Al1 In1 Mg1 Sc1 (Pmmm)
functional: r2SCAN
formation energy: -0.39 eV/atom

Au4 In1 (Imma)
functional: LDA
remark: doubtful: it includes the strain energy of another functional's geometry
formation energy: -0.07 eV/atom

Mn5Fe6Si (Immm)
functional: BEEF-vdW
remark: doubtful: it includes the strain energy of another functional's geometry
formation energy: 0.00 eV/atom

Be1 Hg1 Se5 Zn3 (C2), C2 ordered phase, 50% dissimilar pairs
functional: r2SCAN
hole mass (harmonic mean over directions): 0.275 m_e
energy relative to the Imm2 order with 40% unlike pairs: 0.093 meV/atom

Mo3 Se5 Te3 Ti1 (Cm), biaxial ε_∥ = +0.75%, (100) plane
functional: LDA
density of states within about 0.4 eV of the Fermi level: 0.406 states/eV per atom

Mn1 Pd1 (P4/mmm)
functional: rSCAN
net magnetic moment: 0.00 μB/atom

C8H8OSe2 (P-1)
functional: MGGAC
calculated smallest direct gap: 2.303 eV

Ba1 Bi1 O6 Sb1 (P312)
functional: DD-r2SCANH
calculated band gap: 4.31 eV

CaRhS3 (Cmcm)
functional: SevenNet-l3i5 (machine-learned potential)
remark: doubtful: it relaxed to a cell whose proportions differ from the given one's by over 8%
volume: 19.0 Å³/atom

Ti2SiWC4 (P3m1)
functional: MACE-MPA-0 (machine-learned potential)
remark: without LO-TO splitting
highest zone-center phonon frequency: 557 cm-1

Al1 B4 Mn3 (Pmmm), biaxial ε_∥ = +1%, (001) plane
functional: r2SCAN+rVV10
net magnetic moment: 0.87 μB/atom

BaMgCu (P4/nmm), -1% biaxial strain in the (001) plane
functional: OFR2
density of states within about 0.2 eV of the Fermi level: 0.763 states/eV per atom

Cr2 Fe5 Ni1 (I4/mmm)
functional: r2SCAN
remark: doubtful
density: 7.784 g/cm³
mean distance to the nearest neighbour: 2.530 Å
lattice constant a: 5.061 Å
lattice constant c: 7.362 Å
mean distance from the Fe site to its 12 nearest neighbours: 2.555 Å

Ir1 Pt3 (P4/nmm)
functional: r2SCAN-L
density of states within about 0.2 eV of the Fermi level: 1.466 states/eV per atom

O12 Sn3 Sr1 Ti4 (Amm2), -1.5% uniaxial deformation along [010], cell otherwise fixed
functional: HSE06
calculated band gap: 2.33 eV

Ag1 La5 Se8 (I-4)
functional: SCAN0
calculated smallest direct gap: 3.327 eV

Au2 Sb1 Sn1 (P4/mmm)
functional: HSE06
formation energy: -0.03 eV/atom

Ag1 Co3 Ir1 (R3m)
functional: SevenNet-l3i5 (machine-learned potential)
remark: without LO-TO splitting
highest zone-center phonon frequency: 306 cm-1

CuPN2 (I-42d)
functional: r2SCAN+D3(BJ)
median energy of the optical transitions: 8.467 eV

K2NiF4-type distrontium stannate (I4/mmm), pressure: 3 GPa
functional: PBEsol
hole mass (harmonic mean over directions): 1.293 m_e
median energy of the optical transitions: 8.690 eV

Co1 Se2 Zr6 (P-62m)
functional: optPBE-vdW
volume: 19.6 Å³/atom

Ba2 Hf1 S1 Se1 Te2 (Immm), biaxial ε_∥ = +0.8%, (010) plane
functional: HSE06
calculated band gap: 0.86 eV

Al2 La2 Mg1 Zn1 (Immm)
functional: PBEsol
lowest optical phonon at the zone centre (negative if imaginary): 73.52 cm⁻¹

Cd2 Co2 Hf1 Ir2 Zr1 (P-4m2)
functional: MACE-MPA-0 (machine-learned potential)
volume: 16.4 Å³/atom